DFT results

EuNi2Si2 (I4/mmm) / GGA-PBE / shear modulus: 60 GPa / Young modulus: 151 GPa
YbIn2Se4 (Cccm) / r²SCAN+rVV10 / shear modulus: 18 GPa / Young modulus: 48 GPa
Pd2Cu2Au (P4/nmm) / r²SCAN / shear modulus: 35 GPa / Young modulus: 98 GPa
LiMgB (P63/mmc) / r²SCAN / shear modulus: 36 GPa / Young modulus: 85 GPa
GdZr2B6 (P63/mmc) / r²SCAN / shear modulus: 205 GPa / Young modulus: 466 GPa
Sr3Si2O7 (I4/mmm) / r²SCAN / shear modulus: 103.7 GPa / Young modulus: 258 GPa
CeLu2Sc2Al5 (R-3m) / r²SCAN / shear modulus: 39 GPa / Young modulus: 98 GPa
PbZr3O8 (P1) / r²SCAN / shear modulus: 83 GPa / Young modulus: 207 GPa